Simulation summary

bare amorphous InGaZnO4, surface Ga atom (bonded to 4 O, and to N of the adsorbate; 1.9 Å below the adsorbate-free surface's top heavy atom) beside intact adsorbed SiH(NMe2)3, coverage 0.86 per nm²
functional: PBEsol ΔSCF on r²SCAN+rVV10 geometries
remark: its lab check passed, but had no case like this; one small patch, and a learned potential made the glass; its calibration, in a metal, may not carry over; at best metastable, as a reacted form is lower; a bond of the surface opens
core-level Ga 2p3/2 binding energy (from the vacuum level of the adsorbate-free surface, calibrated to one measured line): 1122.70 eV